the scandium tin telluride ScSnTe (P4/nmm) (-1% equibiaxial strain in (001)) was studied in DFT-HSE06, where its lowest ω_opt(Γ) (< 0 if imaginary) equals -36.75 cm⁻¹. VFeO3 (R3) was studied in DFT-r2SCAN (remark: doubtful), where its lowest ω_opt(Γ) (< 0 if imaginary) equals -283.4 cm⁻¹. Within PET-OMAD-S (machine-learned potential), D022 Pd3In is found to have a lowest ω_opt(Γ) (< 0 if imaginary) of 133.1 cm⁻¹. Within EAM (force field), the Ti-Cu compound TiCu5 (Cmmm) (using the TiPt5 cell parameters) is found to have a lowest ω_opt(Γ) (< 0 if imaginary) of 93.99 cm⁻¹. Within vdW-DF-C09, the vanadium silicide VSi (P213) is found to have a lowest ω_opt(Γ) (< 0 if imaginary) of 163.2 cm⁻¹. the lithium indium telluride LiInTe2 (P-3m1) was studied in DFT-PBEsol, where its lowest ω_opt(Γ) (< 0 if imaginary) equals 86.63 cm⁻¹. the magnesium cobalt germanide MgCoGe (P4/nmm) (-0.75% equibiaxial strain in (001)) was studied in optPBE-vdW, where its lowest ω_opt(Γ) (< 0 if imaginary) equals 137.5 cm⁻¹. the Ru-Ni-Ga-Al compound RuNiGaAl (Pmmm) was studied in PET-OMat-S (machine-learned potential), where its lowest ω_opt(Γ) (< 0 if imaginary) equals 133.3 cm⁻¹. the barium strontium ruthenium oxide Ba2SrRuO6 (R-3) was studied in MACE-MPA-0 (machine-learned potential) (remark: not the ground state), where its lowest ω_opt(Γ) (< 0 if imaginary) equals 48.04 cm⁻¹. Within HISS, the tantalum silicide TaSi (Cmcm) is found to have a lowest ω_opt(Γ) (< 0 if imaginary) of 153.8 cm⁻¹. Within rVV10, ordered SnS0.5Te1.5 (P-3m1) is found to have a lowest ω_opt(Γ) (< 0 if imaginary) of -86.93 cm⁻¹. Within DFT-r2SCAN, ordered LiIn0.5Ga0.5Se2 (I-4) (pressure: 1.5 GPa) is found to have a lowest ω_opt(Γ) (< 0 if imaginary) of 67.19 cm⁻¹, an average electronic part of the relative permittivity of 5.394, an orientationally averaged refractive index in the long-wavelength limit of 2.322 and a birefringence (n_e − n_o) of 0.073. Within PET-OMat-S (machine-learned potential), Cd2 O1 Te1 (I-42d) is found to have a lowest ω_opt(Γ) (< 0 if imaginary) of 41.33 cm⁻¹. Within DFT-r2SCAN, ordered In0.2Ga0.2Al0.6P (Imm2) (-1% equibiaxial strain in (001)) is found to have a lowest ω_opt(Γ) (< 0 if imaginary) of 67.39 cm⁻¹, an average electronic part of the relative permittivity of 8.109 and an orientationally averaged refractive index in the long-wavelength limit of 2.848. Within MACE-MPA-0 (machine-learned potential), Zr2CSn (R-3m) is found to have a lowest ω_opt(Γ) (< 0 if imaginary) of 90.43 cm⁻¹. the Ni-Pd-Sn compound NiPdSn (I4/mmm) was studied in DFT-r2SCAN, where its lowest ω_opt(Γ) (< 0 if imaginary) equals 76.42 cm⁻¹. T′-La2CuO4 (under biaxial strain of -2.25% in the (100) plane, other dimensions fixed) was studied in DFT-PBEsol, where its lowest ω_opt(Γ) (< 0 if imaginary) equals 128.6 cm⁻¹. GaSb3STe5 (R3m) (at 1 GPa) was studied in rVV10, where its lowest ω_opt(Γ) (< 0 if imaginary) equals 20.72 cm⁻¹. the Ca-Mn-Bi compound CaMn2Bi2 (I4/mmm) (pressure: 0.5 GPa) was studied in DFT-r2SCAN, where its lowest ω_opt(Γ) (< 0 if imaginary) equals 57.36 cm⁻¹. wolframite-type GaTaO4 (P2/c) (under biaxial strain of +2.4% in the (001) plane, other dimensions fixed) was studied in MACE-MPA-0+D3(BJ) (machine-learned potential), where its lowest ω_opt(Γ) (< 0 if imaginary) equals 94.91 cm⁻¹. the zirconium molybdenum germanide ZrMo3Ge2 (I4mm) was studied in PET-MAD-S 1.6 (machine-learned potential) (remark: doubtful: it relaxed to a cell whose proportions differ from the given one's by over 8%), where its lowest ω_opt(Γ) (< 0 if imaginary) equals 92.42 cm⁻¹. the Zr-V-Li compound ZrVLi (P4/nmm) (pressure: 2.5 GPa) was studied in DFT-PBEsol, where its lowest ω_opt(Γ) (< 0 if imaginary) equals 53.73 cm⁻¹. the lead cadmium selenide PbCdSe2 (R3m) was studied in r²SCAN+rVV10, where its lowest ω_opt(Γ) (< 0 if imaginary) equals 27.33 cm⁻¹. the zinc telluride ZnTe (P6422) ([0001], [1-100] shear strain component = +2.25%) was studied in DFT-r2SCAN, where its lowest ω_opt(Γ) (< 0 if imaginary) equals 51.93 cm⁻¹.